{"compound": "monoclinic zirconia", "space_group": "#14", "system": "Cl replacing O paired with Sc replacing Zr, defect charge +1, S = 1/2, O position (3 × Zr, d_avg = 2.09 Å), ~C1 point symmetry", "method": "hybrid DFT (HSE06)", "remark": "this charge is never the stable one", "total spin-up minus spin-down population of the Cl atoms [electrons]": 0.12, "total spin-up minus spin-down population of the O atoms [electrons]": 0.90, "total spin-up minus spin-down population of the Sc atoms [electrons]": -0.01, "total spin-up minus spin-down population of the Zr atoms [electrons]": -0.01}